SrB₄Se₇ (010) (Pmn2₁, no. 31) by r2SCAN meta-GGA → surface energy 0.36 J/m2
Ge₁₅TaTe₈Se₈ (P1, no. 1) by HSE06 hybrid DFT → theoretical band gap 0.37 eV